First-principles data

Within r2SCAN meta-GGA, an In atom (with a share of the trapped electrons; neighbours O at 2.09, 2.09, 2.20 and 2.47 Å; nearest metal Zn at 2.66 Å; 1.92 Å from the defect) at an O vacancy holding one H (charge -1; as H on metal; the missing O was bonded to 2 In and 2 Zn; nearest metals Zn at 1.8 Å, In at 1.9 Å, In at 1.9 Å, Zn at 2.5 Å and Zn at 3.1 Å) in amorphous In-Ga-Zn-O (In:Ga:Zn = 5:1:6) (remark: not checked against measurements; a learned potential made the glass; the structure isn't a minimum in HSE06; metals trap two of the electrons, and in HSE06 such forms are almost never as stable as charge +1; without the cell's charged background, about 0.2 eV higher per unit of positive charge; with the core hole its sign may differ) is found to have an initial-state chemical shift of the In 1s binding energy from its mean in the defect-free film of 0.60 eV and an initial-state In 1s core-level shift (CLS) from the same atom's binding energy in the pristine structure of 0.28 eV.
Within r2SCAN meta-GGA, an In atom (bonded to 6 O; 3.69 Å from the defect) at interstitial H (charge -1; as a hydroxyl; nearest metals Zn at 2.2 Å, In at 2.4 Å, In at 2.6 Å, In at 2.8 Å and Ga at 3.3 Å) in amorphous In-Ga-Zn-O (In:Ga:Zn = 2:3:1) (remark: not checked against measurements; a learned potential made the glass; metals trap two of the electrons, and in HSE06 such forms are almost never as stable as charge +1; without the cell's charged background, about 0.2 eV higher per unit of positive charge; with the core hole its sign may differ) is found to have an initial-state chemical shift of the In 1s binding energy from its mean in the defect-free film of -0.17 eV and an initial-state In 1s core-level shift (CLS) from the same atom's binding energy in the pristine structure of -0.16 eV.
An In atom (bonded to 6 O; 2.69 Å from the defect) at interstitial H (charge +1; as a hydroxyl; nearest metals Ga at 2.3 Å, Ga at 2.6 Å, In at 2.7 Å, Zn at 3.2 Å and In at 3.2 Å) in amorphous In-Ga-Zn-O (In:Ga:Zn = 4:1:1) was studied in r2SCAN meta-GGA (remark: not checked against measurements; a learned potential made the glass; without the cell's charged background, about 0.2 eV higher per unit of positive charge; with the core hole its sign may differ), where its initial-state chemical shift of the In 1s binding energy from its mean in the defect-free film equals -0.55 eV and its initial-state In 1s core-level shift (CLS) from the same atom's binding energy in the pristine structure equals 0.03 eV.
An In atom (bonded to 4 O; 3.08 Å from the defect) at an O vacancy (charge 0; the missing O was bonded to 2 In and 1 Ga; nearest metals In at 1.6 Å, Ga at 1.7 Å, In at 2.2 Å, In at 3.1 Å and Zn at 3.5 Å) in amorphous In-Ga-Zn-O (In:Ga:Zn = 3:1:1) was studied in r2SCAN meta-GGA (remark: not checked against measurements; a learned potential made the glass; with the core hole its sign may differ), where its initial-state chemical shift of the In 1s binding energy from its mean in the defect-free film equals 0.10 eV and its initial-state In 1s core-level shift (CLS) from the same atom's binding energy in the pristine structure equals 0.16 eV.
Within r2SCAN meta-GGA, an In atom (with a share of the trapped electrons; neighbours O at 2.04, 2.12 and 2.29 Å; nearest metal In at 3.03 Å; 1.57 Å from the defect) at an O vacancy (charge 0; the missing O was bonded to 3 In; nearest metals In at 1.6 Å, In at 1.9 Å, In at 2.1 Å, In at 3.6 Å and In at 3.6 Å) in amorphous In-Zn oxide (In:Zn = 5:1) (remark: not checked against measurements; a learned potential made the glass; with the core hole its sign may differ) is found to have an initial-state chemical shift of the In 1s binding energy from its mean in the defect-free film of 0.65 eV and an initial-state In 1s core-level shift (CLS) from the same atom's binding energy in the pristine structure of 0.46 eV.
An In atom (bonded to 6 O; 3.28 Å from the defect) at an O vacancy holding two H (charge +2; as one H on metal and a hydroxyl; the missing O was bonded to 4 In; nearest metals In at 1.9 Å, In at 2.4 Å, In at 2.5 Å, In at 2.9 Å and Zn at 3.5 Å) in amorphous In-Zn mixed oxide with a molar In-to-Zn ratio of 2:1 was studied in r2SCAN meta-GGA (remark: not checked against measurements; a learned potential made the glass; without the cell's charged background, about 0.2 eV higher per unit of positive charge; with the core hole its sign may differ), where its initial-state chemical shift of the In 1s binding energy from its mean in the defect-free film equals 0.06 eV and its initial-state In 1s core-level shift (CLS) from the same atom's binding energy in the pristine structure equals 0.36 eV.
Within r2SCAN meta-GGA, an In atom (bonded to 6 O; 3.52 Å from the defect) at an O vacancy holding one H (charge +1; as H on metal; the missing O was bonded to 3 In and 1 Ga; nearest metals In at 2.0 Å, In at 2.1 Å, Ga at 2.4 Å, In at 2.6 Å and In at 3.8 Å) in amorphous In-Ga mixed oxide with a molar In-to-Ga ratio of 1:1 (remark: not checked against measurements; a learned potential made the glass; without the cell's charged background, about 0.2 eV higher per unit of positive charge; with the core hole its sign may differ) is found to have an initial-state chemical shift of the In 1s binding energy from its mean in the defect-free film of 0.03 eV and an initial-state In 1s core-level shift (CLS) from the same atom's binding energy in the pristine structure of 0.06 eV.
An In atom (bonded to 5 O; 3.75 Å from the defect) at an O vacancy holding one H (charge +1; as H on metal; the missing O was bonded to 1 In and 3 Zn; nearest metals In at 1.8 Å, Zn at 2.1 Å, Zn at 2.3 Å, Zn at 3.1 Å and Zn at 3.3 Å) in amorphous In-Zn mixed oxide with a molar In-to-Zn ratio of 1:1 was studied in r2SCAN meta-GGA (remark: not checked against measurements; a learned potential made the glass; includes a lasting rearrangement of the glass; without the cell's charged background, about 0.2 eV higher per unit of positive charge; with the core hole its sign may differ), where its initial-state chemical shift of the In 1s binding energy from its mean in the defect-free film equals 0.40 eV and its initial-state In 1s core-level shift (CLS) from the same atom's binding energy in the pristine structure equals 0.02 eV.
Within r2SCAN meta-GGA, an In atom (bonded to 6 O; 3.48 Å from the defect) at interstitial H (charge -1; as a hydroxyl; nearest metals Ga at 2.5 Å, In at 2.6 Å, In at 2.7 Å, Ga at 2.8 Å and In at 3.5 Å) in amorphous In-Ga mixed oxide with a molar In-to-Ga ratio of 2:1 (remark: not checked against measurements; a learned potential made the glass; it may ionize in a larger cell; metals trap two of the electrons, and in HSE06 such forms are almost never as stable as charge +1; without the cell's charged background, about 0.2 eV higher per unit of positive charge; with the core hole its sign may differ) is found to have an initial-state chemical shift of the In 1s binding energy from its mean in the defect-free film of -0.23 eV and an initial-state In 1s core-level shift (CLS) from the same atom's binding energy in the pristine structure of -0.07 eV.
Within r2SCAN meta-GGA, an In atom (bonded to 6 O; 3.59 Å from the defect) at an O vacancy (charge +2; the missing O was bonded to 2 In and 2 Ga; nearest metals Ga at 2.0 Å, Ga at 2.1 Å, In at 2.6 Å, In at 2.7 Å and In at 3.6 Å) in amorphous In-Ga oxide (In:Ga = 3:1) (remark: not checked against measurements; a learned potential made the glass; without the cell's charged background, about 0.2 eV higher per unit of positive charge; with the core hole its sign may differ) is found to have an initial-state chemical shift of the In 1s binding energy from its mean in the defect-free film of -0.54 eV and an initial-state In 1s core-level shift (CLS) from the same atom's binding energy in the pristine structure of 0.16 eV.
Within r2SCAN meta-GGA, an In atom (bonded to 5 O; 2.49 Å from the defect) at an O vacancy holding two H (charge 0; as two H on metals; the missing O was bonded to 3 In and 1 Ga; nearest metals Ga at 1.8 Å, In at 2.3 Å, In at 2.4 Å, In at 2.5 Å and In at 3.6 Å) in amorphous In-Ga-Zn-O (In:Ga:Zn = 10:1:1) (remark: not checked against measurements; a learned potential made the glass; includes a lasting rearrangement of the glass; with the core hole its sign may differ) is found to have an initial-state chemical shift of the In 1s binding energy from its mean in the defect-free film of 0.24 eV and an initial-state In 1s core-level shift (CLS) from the same atom's binding energy in the pristine structure of 0.01 eV.
An In atom (neighbours O at 2.13, 2.17, 2.19, 2.22 and 2.33 Å; H at 1.91 Å; nearest metal In at 3.25 Å; 1.91 Å from the defect) at an O vacancy holding one H (charge +1; as H on metal; the missing O was bonded to 4 In; nearest metals In at 2.1 Å, In at 2.1 Å, In at 2.4 Å, In at 2.5 Å and In at 3.5 Å) in In2O3 (amorphous) was studied in r2SCAN meta-GGA (remark: not checked against measurements; a learned potential made the glass; without the cell's charged background, about 0.2 eV higher per unit of positive charge; with the core hole its sign may differ), where its initial-state chemical shift of the In 1s binding energy from its mean in the defect-free film equals 0.50 eV and its initial-state In 1s core-level shift (CLS) from the same atom's binding energy in the pristine structure equals 0.31 eV.
Within r2SCAN meta-GGA, an In atom (bonded to 6 O; 3.66 Å from the defect) at interstitial H (charge -1; as H on metal; nearest metals In at 1.8 Å, Ga at 2.0 Å, Zn at 2.0 Å, Ga at 2.8 Å and Ga at 3.1 Å) in amorphous In-Ga-Zn-O (In:Ga:Zn = 3:2:1) (remark: not checked against measurements; a learned potential made the glass; usually not the lowest form at this charge; without the cell's charged background, about 0.2 eV higher per unit of positive charge; with the core hole its sign may differ) is found to have an initial-state chemical shift of the In 1s binding energy from its mean in the defect-free film of -0.28 eV and an initial-state In 1s core-level shift (CLS) from the same atom's binding energy in the pristine structure of -0.28 eV.
An In atom (bonded to 5 O; to 4 O without the defect; 2.98 Å from the defect) at an O vacancy holding one H (charge +1; as H on metal; the missing O was bonded to 1 In and 3 Zn; nearest metals Zn at 1.9 Å, Zn at 1.9 Å, In at 2.4 Å, Zn at 2.8 Å and In at 3.0 Å) in amorphous In-Zn oxide (In:Zn = 1:2) was studied in r2SCAN meta-GGA (remark: not checked against measurements; a learned potential made the glass; includes a lasting rearrangement of the glass; without the cell's charged background, about 0.2 eV higher per unit of positive charge; with the core hole its sign may differ), where its initial-state chemical shift of the In 1s binding energy from its mean in the defect-free film equals 0.02 eV and its initial-state In 1s core-level shift (CLS) from the same atom's binding energy in the pristine structure equals -0.13 eV.
Within r2SCAN meta-GGA, an In atom (bonded to 6 O; 2.46 Å from the defect) at interstitial H (charge -1; as a hydroxyl; nearest metals In at 2.3 Å, In at 2.5 Å, Zn at 2.5 Å, Zn at 2.6 Å and Zn at 2.7 Å) in amorphous In-Ga-Zn-O (In:Ga:Zn = 2:1:3) (remark: not checked against measurements; a learned potential made the glass; metals trap two of the electrons, and in HSE06 such forms are almost never as stable as charge +1; without the cell's charged background, about 0.2 eV higher per unit of positive charge; with the core hole its sign may differ) is found to have an initial-state chemical shift of the In 1s binding energy from its mean in the defect-free film of 0.22 eV and an initial-state In 1s core-level shift (CLS) from the same atom's binding energy in the pristine structure of 0.10 eV.